Calculated properties

[PBEsol on HSE06 geometries] monoclinic ZrO2 (space group P21/c), Cl on O's site next to a vacancy of O, charge 0, spin 1/2, on the O site with 3 Zr at a mean 2.09 Å and the O site with 3 Zr at a mean 2.09 Å, about C1 symmetry, nucleus: Zr with 7 O at 2.07 to 2.27 Å, 3.09 Å from the atom with the most spin (remark: hardly checked against measurements for such a metal; much of the isotropic part may be the PAW potential's error; the isotropic part is numerically unsure by about 3 MHz; the orbital term is left out, and may be large; the isotropic part lacks core polarization): isotropic component of the ⁹¹Zr hyperfine tensor = 21.2 MHz
[LDA on r2SCAN+rVV10 geometries] orthorhombic (Pca2_1) Hf0.5Zr0.5O2(001) ferroelectric capacitor with Mo(110) electrodes at zero bias, 8 cation planes thick, ordered alloy, bcc Mo strained to fit the film, abrupt single-domain model, polarization counted from cubic fluorite, with Sr in place of all the outermost cations and 1 O removed for each outermost cation at its top interface (remark: not checked against measurements): up-minus-down polarization difference in n-type SBH, averaged over both electrodes = 0.35 eV, energy difference between polarization states (up minus down) = -0.19 J/m²
[HSE06 ΔSCF] GaN capped with SiO2 on its polar surfaces, Ga atom (bonded to 1 O at 1.79 Å and 2 N at 1.84 to 1.85 Å; bonded to the added O; 0.9 Å into the GaN from the interface at the Ga face (0001) of GaN) at a Ga dangling bond (backed by three N) with added O (charge +1; 0.3 Å into the GaN from the interface at the Ga face (0001) of GaN) in a stack (remark: atoms' shifts narrowly missed their lab check; one small model of the interface): Ga 2p binding energy shift referenced to the average in the interior of defect-free GaN = 1.32 eV
[r2SCAN with semicore states] a-InGaO (In:Ga = 1:1), O atom (bonded to 3 In at 2.01 to 2.10 Å), pristine, quenched model 6 (remark: such values missed their lab check; a learned potential made the glass): C_Q (e²qQ/h) of ¹⁷O = 5.43 MHz
[r2SCAN ΔSCF] monoclinic HfO2 (space group P21/c), Mg on Hf's site next to Ti on Hf's site, charge 0, atom: O with 1 O at 1.49 Å, 1 Mg at 2.05 Å and 1 Hf at 2.19 Å, 2.0 Å from the defect (remark: such values missed their lab check): O 1s BE shift referenced to the same crystallographic site in the pristine host = 2.10 eV, O 1s BE shift referenced to the mean over O sites in the pristine host = 1.86 eV, initial-state term of ΔE_B(O 1s) (defective minus perfect crystal, same site) = 1.96 eV, screening contribution to the O 1s binding-energy shift with respect to the corresponding site in the pristine crystal = 0.14 eV
[r2SCAN-D4//ωB97X-D3(BJ)] bimolecular gas-phase exchange Rh(CH2CHCH2)(CO)2 + GeH4 → RhH(CO)2 + GeH3CH2CHCH2 (remark: not checked against measurements): enthalpy change from reactants to products at 298 K = 141.5 kJ mol⁻¹
[one-shot HSE06 on r2SCAN+rVV10 orbitals and geometries] substrate-free TiO2 film (tetragonal rutile, P42/mnm) with (110) orientation and 6 layers of cations, 2×1, no adsorbates, 2 La_Ti + 1 V_O / 38 Å², dopants mid-film (remark: not checked against measurements): solution energy (taking up hexagonal La2O3 and giving off rutile TiO2) = 0.373 eV per La
[B3LYP-D4/C-PCM with no outer waters] aqueous [Pd(C2H3O2)(OH)(H2O)2], square planar, singlet, ligand bound by 1 carboxyl O; ligand, in any protonation state: acetate: bond distance d(O–H) for the H with the most positive atomic charge = 0.973 angstrom, zero-point energy (ZPE) = 300.3 kJ mol⁻¹, CN(Pd) = 4
[RPBE] Cl-doped (20-21)[1-210] symmetric tilt grain boundary in hcp Ru, number of solute atoms per unit GB area = 1.39 nm⁻² (remark: the same calculation in r2SCAN missed its lab check): min. E_seg, E(most stable segregation site) − E(most stable site in bulk Ru) = -1.34 eV
[HSE06 hybrid DFT] O vacancy with 2 N in place of 2 O beside it near the interface of amorphous Al2O3 on amorphous InGa3Zn2O8, distance from interface 1 into the amorphous Al2O3: 0.7 Å (remark: one site in one model; a metastable level; the glass itself may hold the carrier; the defect moves or rebonds away from this site; includes a wider rearrangement of the stack; an unsure charge correction; a broken-symmetry spin state; this method missed its lab check): thermodynamic transition level ε(+5/+4) relative to the valence band maximum of amorphous InGa3Zn2O8 = 0.43 eV
[TASK on r2SCAN geometries] c-BN:O (F-43m) with O_N on 1.56% of N sites, 1.3×10²¹ cm⁻³, neutral dopants arranged periodically, fixed undoped r2SCAN cell, without spin-orbit interaction (remark: not checked against measurements; the mass is rough, as the band is strongly mixed): folding-corrected band slope dE/dk at the Fermi surface relative to the undoped band's = 0.98
[r2SCAN+rVV10//rev-vdW-DF2] SiH2Cl adsorbed on Si-terminated MnP-type RhSi(011) (axes b < a < c) precovered with 4.4 PF3 per nm², surface cell area 1.58 nm² (remark: the same calculation in rev-vdW-DF2 missed its lab check on clean surfaces): E_form (ref. SiH4(g), HCl(g), H2(g)) = -1.49 eV
[ωB97M-V//r2SCAN+rVV10] W(CO)6 adsorbed on 4H-SiC(0001), with one H on each top Si atom, coverage 1.02 per nm², intact (remark: not checked against measurements): adsorption energy E_ads (negative = exothermic) = -0.37 eV
[rev-vdW-DF2] amorphous SiO2 surface carrying 4.1 × 10¹⁴ OH/cm², band of the torsion of OH bonded to Si (one mode per cell) at the reacting site after the step O-H* + O-Hf(OH)3* → (O)2Hf(OH)2* + H2O (earlier: HfCl4 binds at O-H and loses Cl as HCl, then H2O replaces the grafted group's Cl with OH, releasing HCl (three times)), cell area 1.5 nm² (remark: such values missed their lab check in r2SCAN+rVV10; one small patch, and a learned potential made the glass; the product may have lower forms): harmonic vibrational wavenumber ν̃ = 797 cm⁻¹
[DD-RSH-CAM + a hydrogenic model with r2SCAN's band mass] rhombohedral Bi2Te3, Zn_i (remark: a lower state may be missing; spin-orbit coupling matters here, and is left out; this method missed its lab check): E(2+/+) - E_VBM = 0.70 eV, E_CBM - E(2+/+) = 0.00 eV, E(+/0) - E_VBM = 0.70 eV, E_CBM - E(+/0) = 0.00 eV
[r2SCAN meta-GGA] tetragonal CuAl2 (space group I4/mcm, no. 140), freestanding 0.8 nm thick membrane with (100) surface orientation, made, ordered oxygen adsorption at 3.5 atoms/nm² on the upper face of a slab of 8 atomic planes, each side ending in Al initially 1.09 Å from the Al plane beneath, conduction along [001] at 300 K (remark: not checked against measurements; partly reconstructed from the ideal cut): Sharvin conductance per unit width with E_F shifted by -0.2 eV = 5.33 G₀/nm, Sharvin conductance per unit width with E_F shifted by -0.1 eV = 4.67 G₀/nm, Sharvin conductance per unit width with E_F shifted by +0.1 eV = 5.20 G₀/nm, Sharvin conductance per unit width with E_F shifted by +0.2 eV = 5.03 G₀/nm
[RPBE//r2SCAN+rVV10] clean AlAs(001)-c(4×4)β surface, reaction PH3(g) → PH2* + H* (dissociative adsorption) at the two atoms of one dimer (bare As and bare As), centrally placed dimer of its block, 1.28 nm² slab cell (remark: not checked against measurements): ΔE_ads of the pre-reaction complex (negative when bound) = 0.14 eV
[DFT (PBEsol)] clean AlN(10-10), band of the antisymmetric N-C stretch of CH3 bonded to N (mixed with the rock of CH3 bonded to N; the 2nd highest in wavenumber of 3 such; one mode per cell) at the reacting site after the step Hf(NMe2)4 → Hf(NMe2)3* + NMe2*, cell area 0.9 nm² (remark: the product may have lower forms): average length of the bonds undergoing the stretching vibration = 1.461 angstrom
[binary-encounter-Bethe (BEB) theory on G0W0 levels//ωB97X-D3(BJ)] gaseous Pt(CO)2(OH2), name: aquadicarbonylplatinum (remark: not checked against measurements): total ionisation cross section σ_ion for 10 eV electrons = 0.510 Å², total ionisation cross section σ_ion for 12 eV electrons = 1.65 Å², total ionisation cross section σ_ion for 15 eV electrons = 3.24 Å², total ionisation cross section σ_ion for 20 eV electrons = 6.33 Å², total ionisation cross section σ_ion for 30 eV electrons = 11.1 Å², total ionisation cross section σ_ion for 50 eV electrons = 15.1 Å²
[r2SCAN meta-GGA] InGaZnO4 in the amorphous phase, Zn atom (bonded to 4 O; 3.50 Å from the defect) at interstitial H (charge -1; as H on metal; nearest metals Ga at 1.7 Å, Zn at 1.7 Å, Zn at 2.7 Å, Ga at 3.3 Å and Ga at 3.3 Å) (remark: such values missed their lab check; a learned potential made the glass; usually not the lowest form at this charge; includes a lasting rearrangement of the glass): ⁶⁷Zn quadrupolar coupling constant C_Q = 31.5 MHz, quadrupolar asymmetry = 0.43
[RPBE on r2SCAN+rVV10 geometries] shorted metal-ferroelectric-metal structure of Pca2_1 HfO2(001) with Ti-terminated TiC(111) as top and bottom electrodes, 8 cation monolayers, rocksalt TiC epitaxially strained to the ferroelectric, atomically sharp interfaces, monodomain, P referenced to the Fm-3m fluorite phase (remark: not checked against measurements; the film became distorted at an interface): out-of-plane electric field in the film (negative when opposite to the polarization) = -2.9 MV/cm
[r2SCAN meta-GGA] a-InGaO (In:Ga = 1:5), O atom (bonded to 1 In and 2 Ga; 3.35 Å from the defect) at an O vacancy holding one H (charge -1; as H on metal; the missing O was bonded to 3 Ga; nearest metals Ga at 1.7 Å, Ga at 1.8 Å, Ga at 2.2 Å, In at 3.2 Å and Ga at 3.4 Å) (remark: not checked against measurements; a learned potential made the glass; metals trap two of the electrons, and in HSE06 such forms are almost never as stable as charge +1; without the cell's charged background, about 0.2 eV higher per unit of positive charge; with the core hole its sign may differ): O 1s binding energy shift in the initial-state approximation, relative to the O mean in the pristine film = -0.60 eV, ΔE_B(O 1s, initial state) with respect to the same site in the defect-free cell = -0.31 eV
[r2SCAN+rVV10] vacuum-separated Hf0.5Zr0.5O2 (011) slab containing 8 cation planes and constructed from the nonpolar orthorhombic structure (space group Pbcn), orientation given in the axes of a 4.9 × 5.7 × 5.2 Å cell, Hf planes alternating with Zr planes, 2 H2O per surface, in-plane cell area 38 Å² (remark: not checked against measurements; it may have no barrier to the lower form; sensitive to the arrangement of H; only metastable): mean M–(μ_2-O) bond distance on the face with the higher vacuum energy level = 2.00 angstrom, mean Bader charge on O atoms coordinated to 2 cations on the higher-vacuum-level face = -1.29 e, mean M–(μ_3-O) bond distance on the face with the higher vacuum energy level = 2.10 angstrom, mean Bader charge on O atoms coordinated to 3 cations on the higher-vacuum-level face = -1.32 e, avg. bond length of OH bound to 1 cation (higher-E_vac face) = 2.00 angstrom, mean Bader charge on OH coordinated to 1 cation on the higher-vacuum-level side = -0.66 e
[HSE06 ΔSCF on r2SCAN geometries] In-Ga-Zn oxide (amorphous, 1:2:1 metal atomic ratio), hydroxyl's O at an O vacancy holding two H (charge +2) (remark: a learned potential made the glass; without the cell's charged background, about 0.2 eV higher per unit of positive charge; some sites include a lasting rearrangement of the glass): ΔE_B(O 1s) relative to the O average in the defect-free film (mean of 8 sites) = 1.49 eV, lowest of 8 site-resolved oxygen 1s binding-energy shifts, with the oxygen mean in the defect-free film taken as zero = 0.85 eV, O 1s binding energy minus its mean over O atoms in the defect-free film, highest of 8 sites = 2.10 eV
[optB88-vdW//rev-vdW-DF2] the reaction SiFCH3* → SiCH3* + F* on Si-terminated C49-TiSi2(021) (axes a < c < b) (remark: not checked against measurements): Δ_rE for separately adsorbed species = -0.14 eV
[DFT (PBEsol)] isolated Pt adatom at a close-packed step edge of W(110) (remark: the same calculation in r2SCAN+rVV10 missed its lab check on metal adatoms): ΔE_ads at the bottom of the step, from the free atom (negative for exothermic adsorption) = -7.443 eV
[PBEsol + Landauer transport] O-decorated Σ3(111)/[1-10] coherent twin GB in fcc-Ir, on Ir sites, solute coverage 1.3 atoms/nm² (remark: the same calculation in r2SCAN missed its lab check on pure metals' clean boundaries; may not be converged): RA_doped − RA_clean = 0.117 fΩ m², areal resistance = 0.214 fΩ m², electron reflection coefficient R (mean) = 29.1 %, Landauer conductance per unit area = 1.359 ×10¹⁵ S/m²
[r2SCAN meta-GGA] In-Ga-Zn oxide (amorphous, 1:4:1 metal atomic ratio), O atom (bonded to 3 Ga; 2.62 Å from the defect) at interstitial H (charge -1; as a hydroxyl; nearest metals Zn at 2.4 Å, Ga at 2.4 Å, Ga at 2.4 Å, Ga at 2.5 Å and Ga at 2.7 Å) (remark: such values missed their lab check; a learned potential made the glass; metals trap two of the electrons, and in HSE06 such forms are almost never as stable as charge +1; includes a lasting rearrangement of the glass): C_Q (e²qQ/h) of ¹⁷O = 6.31 MHz, quadrupolar asymmetry = 0.28
[PW6B95-D3(BJ)//ωB97X-D3(BJ)] the reactant complex of the gas-phase abstraction IrH(CO)4 + NH2 → Ir(CO)4 + NH3, doublet (remark: not checked against measurements; strong spin-orbit coupling is left out): H − H(separated reactants) at 298 K = -7.9 kJ mol⁻¹
[LDA on PBEsol geometries] cubic Al (space group Fm-3m, no. 225), random distribution of Ru on the Al sublattice, defect-to-lattice-site ratio 2.9:100: g(E_F), electronic density of states per atom at the Fermi level = 0.39 states/(eV atom)
[r2SCAN ΔSCF on r2SCAN+rVV10 geometries] α-Al2O3(1-102) after hydroxylation, with 4.1 OH/nm² in terminal and 4.1 OH/nm² in bridging positions, Cl atom (bonded to Al of the surface; accepting an H bond from O) of reacted HCl (split into Cl (on Al) and H (on O)), adsorbed at a surface density of 0.82 × 10¹⁴ per cm² (remark: not checked against measurements; other products may be lower): E_B(Cl 2p3/2) − E_B(Cl 2p3/2, Cl bonded to H in HCl gas) = -3.93 eV, Cl 2p3/2 CLS in the initial-state approximation, relative to Cl bonded to H in isolated HCl molecules = -1.83 eV, final-state contribution to the Cl 2p3/2 core-level shift relative to Cl bonded to H in gas-phase HCl = -2.10 eV
[r2SCAN meta-GGA] InAlP2 (P-4m2) with Ge on 6.25% of the Al sites (6.8×10²⁰ cm⁻³), ordered alloy, periodic array of neutral dopants, at the undoped r2SCAN lattice, no spin-orbit coupling (remark: not checked against measurements): E_c(0.21 of Γ→Z) − E_CBM in the undoped host = 0.134 eV, variation with doping of E_c − E_CBM for the valley at 0.21 of the way from Γ to Z = -0.020 eV, E_C,R − E_CBM (undoped host) = 0.267 eV, doped-minus-undoped energy of the conduction valley at R relative to the conduction band edge = 0.010 eV